Task: estimate the a mean-field microkinetic model on r2SCAN+rVV10//rev-vdW-DF2 (worse than guessing on published processes) result for thermal ALD of NbSi2 on Si-terminated NbSi2(10-12) using Nb(CH3)3Cl2, SiH4 and H2 in sequence (doses: 10 Pa for 2 s then 100 Pa for 10 s then 100 Pa for 10 s, with 5 s purges) (remark: this model missed its lab check; the model has no sink for the precursor's carbon, so any that stays limits growth; some by-products' volatility is assumed; saturation is unsure, as dense layers rebuild the surface; no growth of NbSi2, with solid SiC favoured; that may be false, as this functional puts deposition too far uphill).
Answer: net Nb growth per cycle (200 °C) 0.086 atoms/nm² and net Si growth per cycle (200 °C) 0.17 atoms/nm²